When the reaction O-Ni(iPr-amd)* + H2S → O-Ni(SH)* + HiPr-amd (co-reactant's ligand exchange; following O-H* + Ni(iPr-amd)2 → O-Ni(iPr-amd)* + HiPr-amd; the grafted Ni is bonded to one O and one OH of the surface; iPr-amd = N,N'-diisopropylacetamidinato) on α-cristobalite SiO2(101) with single silanols (one OH per surface Si) at 4.9 per nm² (surface cell area 1.63 nm²) is calculated with r²SCAN+rVV10 (remark: the reference surface isn't in its lowest form; the reference surface relaxed to a lower form), the R(Ni-N) in the transition-state geometry, longer of the two bonds broken is 1.97 angstrom and the minimum possible magnitude of the imaginary frequency at the saddle point is 432 cm-1.